According to r2SCAN+rVV10 with HSE06 band edges, a Ga_Te center in GaSc₃Te₆ in Cmc2₁ (at (0, 0.46, 0.8), Wyckoff 4a) (remark: further charges may be stable) has a zero-phonon line for hole capture in charge state 0 of 0.78 eV, a reorganization energy for hole capture by the q = 0 defect of 0.38 eV, a mean energy of the phonons coupled to hole capture by a centre of charge 0 of 14 meV, a lower bound on the HR factor for hole capture at charge 0 of 26.6, a ΔE_b (classical, nonradiative hole capture, q = 0) of 0.11 eV and a photoluminescence peak energy for radiative recombination of a valence-band hole with the defect in charge state 0 of 0.40 eV.
According to DD-RSH-CAM, O vacancy in YScO3 in Ibca (site 16f at 0.12 0.11 0.16) (remark: further charges may be stable) has a zero-phonon line for hole capture in charge state +1 of 4.26 eV, a reorganization energy for hole capture by the q = +1 defect of 1.14 eV, a mean energy of the phonons coupled to hole capture by a centre of charge +1 of 56 meV, a lower bound on the HR factor for hole capture at charge +1 of 20.5, a ΔE_b (classical, nonradiative hole capture, q = +1) of 2.14 eV and a photoluminescence peak energy for radiative recombination of a valence-band hole with the defect in charge state +1 of 3.12 eV.
According to HSE06 hybrid DFT, a Zr_W center in tungstenite (tungsten disulfide) in P6₃/mmc has a zero-phonon line for hole capture in charge state -2 of 0.86 eV, a reorganization energy for hole capture by the q = -2 defect of 0.02 eV, a photoluminescence peak energy for radiative recombination of a valence-band hole with the defect in charge state -2 of 0.84 eV and a PL FWHM (300 K, hole capture, initial charge -2) of 0.07 eV.
According to HSE06 hybrid DFT, a Cr_Ga center in indium gallium zinc oxide in R3m has a zero-phonon line for hole capture in charge state 0 of 1.58 eV, a reorganization energy for hole capture by the q = 0 defect of 1.19 eV, a mean energy of the phonons coupled to hole capture by a centre of charge 0 of 71 meV, a lower bound on the HR factor for hole capture at charge 0 of 16.7 and a ΔE_b (classical, nonradiative hole capture, q = 0) of 0.03 eV.
According to r2SCAN with HSE06 band edges, O on F's site in ZnWO3F2 in Cmcm has a ZPL position for electron capture by a center of charge 0 of 3.14 eV, a reorganisation energy λ for electron capture by a centre of charge 0 of 1.67 eV, a ⟨ħω⟩ (e⁻ capture, initial q = 0) of 46 meV, a lower limit of the Huang-Rhys parameter for electron capture at q = 0 of 36.5, a classical electron capture barrier ΔE_b (initial charge 0) of 0.32 eV and a peak emission energy E_em for electron capture at charge 0 (if radiative) of 1.46 eV.
According to r2SCAN with HSE06 band edges, a Va_O center in dolomite-type MgSnB₂O₆ (remark: further charges may be stable) has a zero-phonon line for hole capture in charge state +1 of 3.04 eV, a reorganization energy for hole capture by the q = +1 defect of 1.81 eV, a mean energy of the phonons coupled to hole capture by a centre of charge +1 of 67 meV, a lower bound on the HR factor for hole capture at charge +1 of 27.0, a ΔE_b (classical, nonradiative hole capture, q = +1) of 0.21 eV and a photoluminescence peak energy for radiative recombination of a valence-band hole with the defect in charge state +1 of 1.23 eV.
At the r2SCAN with HSE06 band edges level, a Va_Te center in CuSrTeF in P4/nmm (remark: further charges may be stable) shows a zero-phonon line for hole capture in charge state -1 of 1.82 eV, a reorganization energy for hole capture by the q = -1 defect of 0.53 eV, a mean energy of the phonons coupled to hole capture by a centre of charge -1 of 12 meV, a lower bound on the HR factor for hole capture at charge -1 of 43.8, a ΔE_b (classical, nonradiative hole capture, q = -1) of 0.79 eV and a photoluminescence peak energy for radiative recombination of a valence-band hole with the defect in charge state -1 of 1.29 eV.
According to HSE06 hybrid DFT, Cu on Ti's site in rutile TiO2 in P42/mnm (remark: further charges may be stable) has a ZPL position for electron capture by a center of charge -1 of 2.44 eV, a reorganisation energy λ for electron capture by a centre of charge -1 of 0.80 eV, a ⟨ħω⟩ (e⁻ capture, initial q = -1) of 81 meV, a lower limit of the Huang-Rhys parameter for electron capture at q = -1 of 9.9, a classical electron capture barrier ΔE_b (initial charge -1) of 0.83 eV and a peak emission energy E_em for electron capture at charge -1 (if radiative) of 1.64 eV.
At the DD-RSH-CAM level, a Gd_Hf center in ferroelectric orthorhombic hafnium oxide shows a ZPL position for electron capture by a center of charge 0 of 5.71 eV, a reorganisation energy λ for electron capture by a centre of charge 0 of 1.31 eV, a ⟨ħω⟩ (e⁻ capture, initial q = 0) of 49 meV, a lower limit of the Huang-Rhys parameter for electron capture at q = 0 of 26.8, a classical electron capture barrier ΔE_b (initial charge 0) of 3.70 eV and a peak emission energy E_em for electron capture at charge 0 (if radiative) of 4.40 eV.
At the r2SCAN+rVV10 with HSE06 band edges level, a Se_Hg center in Hg₃Se₂Cl₂ in I2₁3 (remark: further charges may be stable) shows a ZPL position for electron capture by a center of charge +1 of 1.63 eV, a reorganisation energy λ for electron capture by a centre of charge +1 of 0.76 eV, a ⟨ħω⟩ (e⁻ capture, initial q = +1) of 14 meV, a classical electron capture barrier ΔE_b (initial charge +1) of 0.25 eV, a peak emission energy E_em for electron capture at charge +1 (if radiative) of 0.88 eV and a free-to-bound emission linewidth at 300 K (electron capture in charge state +1) of 0.47 eV.
According to r2SCAN with HSE06 band edges, Mg on Ga's site in Na2Ga2GeO6 in C2/m (remark: further charges may be stable) has a ZPL position for electron capture by a center of charge 0 of 3.59 eV, a reorganisation energy λ for electron capture by a centre of charge 0 of 1.34 eV, a ⟨ħω⟩ (e⁻ capture, initial q = 0) of 60 meV, a lower limit of the Huang-Rhys parameter for electron capture at q = 0 of 22.1, a classical electron capture barrier ΔE_b (initial charge 0) of 0.95 eV and a peak emission energy E_em for electron capture at charge 0 (if radiative) of 2.25 eV.
According to r2SCAN with HSE06 band edges, a Fᵢ center in Sr₃B₆O₁₁F₂ in P2₁ has a ZPL position for electron capture by a center of charge 0 of 6.21 eV, a reorganisation energy λ for electron capture by a centre of charge 0 of 2.73 eV, a peak emission energy E_em for electron capture at charge 0 (if radiative) of 3.48 eV and a free-to-bound emission linewidth at 300 K (electron capture in charge state 0) of 1.12 eV.